When orthorhombic Ga2HgAu in Cmcm, orthorhombic is calculated with HSE06, the DOS within ~0.2 eV of E_F is 0.304 states/eV per atom.
When tetragonal Fe2CsAs2 in I4/mmm, tetragonal is calculated with optB88-vdW, the DOS within ~0.2 eV of E_F is 0.814 states/eV per atom, the spin polarization P close to the Fermi level is -63.05 % and the highest spin moment of any atom is 0.839 μB.
When monoclinic Hg5S2Se2Te in C2/m, monoclinic is calculated with rev-vdW-DF2, the DOS within ~0.2 eV of E_F is 0.365 states/eV per atom.
When monoclinic Au2PtLa in C2/c, monoclinic is calculated with vdW-DF3-opt1, the DOS within ~0.2 eV of E_F is 0.427 states/eV per atom.
When Ru4NiGe5 in C2/m is calculated with HSE06, the DOS within ~0.2 eV of E_F is 0.356 states/eV per atom.
When tetragonal Ti2LaBaO6 in P4/mmm, tetragonal (at 5 GPa) is calculated with r²SCAN, the DOS within ~0.2 eV of E_F is 0.263 states/eV per atom.
When orthorhombic Ni6VTa in Pmm2, orthorhombic (+3.6% biaxial strain in the (010) plane) is calculated with PBEsol, the DOS within ~0.2 eV of E_F is 0.769 states/eV per atom, the strain energy is 38.15 meV per atom and the mean in-plane stress σ_∥ (positive = tensile) is 14.43 GPa.
When cubic PbPd7 in Fm-3m, cubic is calculated with HSE06, the DOS within ~0.2 eV of E_F is 0.781 states/eV per atom.